Calculated properties

r²SCAN+D4 run on Sr3In2P4 (Pnnm, No. 58), (001) surface plane, 4.3 Å thin film finished: ionization potential = 3.87 eV
HSE run on orthorhombic antiperovskite Ba3GeO, (001) surface plane, 3.7 Å thin film finished: ionization potential = 2.19 eV
HSE03 run on Mg2ZnN2 (I4/mmm, No. 139), (110) surface plane, 11.1 Å thin film finished: ionization potential = 4.74 eV
DFT-LDA run on Na2LiCoH6 (P-3m1, No. 164), (11-20) surface plane, 5.0 Å thin film finished: ionization potential = 4.05 eV
HSEsol run on Rb2TeBr6 (I4/m), (101) surface, 12.4 Å film finished: ionization potential = 6.63 eV
GGA-PBEsol run on Hf5S8Se2, neutral Se-on-S antisite (site 2 of 4) in a sheet, 30-atom cell finished: ionization potential = 5.93 eV
HISS+SOC run on Ag2CdSiSeTe3 (Cm, No. 8), (010) surface plane, 17.5 Å thin film finished: ionization potential = 5.84 eV
GGA-PBEsol run on KCuCl2, slab cut parallel to the (11-20) plane, ca. 10 Å thick, in the ordered crystal's own setting, outermost K sites occupied by Rb finished: ionization potential = 5.09 eV
HSE12 run on trimagnesium dinitride (P63/mmc, No. 194), (10-10) surface plane, 12.0 Å thin film finished: ionization potential = 4.10 eV
HSEsol run on perovskite LaNiO3 (R-3c, No. 167), (11-20) surface plane, 5.4 Å thin film (remark: doubtful: this k-mesh is coarse for a metal) finished: ionization potential = 6.77 eV
rVV10 run on InGaSe3 (P21/m, No. 11), freestanding sheet, 4 ML finished: ionization potential = 6.01 eV
r²SCAN run on Cs3K2AuAs2, (11-20) film, about 9 Å thick (on the ordered crystal's own axes), with Ag for the outermost Au finished: ionization potential = 2.38 eV
DFT-LDA run on Sr2CN2F2 (P-3m1), (11-20) surface, 10.0 Å film finished: ionization potential = 4.29 eV
DFT-LDA run on AgAsO3 (C2/m, No. 12), (110) surface plane, 8.2 Å thin film finished: ionization potential = 6.25 eV
GGA-PBEsol run on Sr2ZrTiO6 (I4/m, No. 87), (100) surface plane, 8.4 Å thin film finished: ionization potential = 6.09 eV
HISS+SOC run on LuMoO4Cl (P-1), (010) surface, 11.9 Å film finished: ionization potential = 9.55 eV
HSE run on InGa2As2Sb (I-4m2, No. 119), (100) surface plane, 10.5 Å thin film finished: ionization potential = 4.98 eV
r²SCAN run on Rb2NaP (P63/mmc, No. 194), (10-10) surface plane, 13.7 Å thin film finished: ionization potential = 2.23 eV
DFT-LDA run on Pb2STe (C2/m), (001) surface, 7.2 Å film finished: ionization potential = 4.28 eV
GGA-PBEsol run on NaSrBi, slab cut parallel to the (10-10) plane, ca. 7 Å thick, in the ordered crystal's own setting, outermost Sr sites occupied by Ba finished: ionization potential = 2.82 eV
r²SCAN run on Pb4GeSe5 (I4), (110) surface, 13.4 Å film finished: ionization potential = 4.56 eV
revTPSS run on FrCrSe2 (R3m), (11-20) surface, 7.7 Å film finished: ionization potential = 2.23 eV
r²SCAN run on AuCoF6 (P-1), sheet, 1 layer finished: ionization potential = 8.71 eV
r²SCAN run on AcTlSe2 (R-3m, No. 166), (11-20) surface plane, 13.5 Å thin film finished: ionization potential = 4.32 eV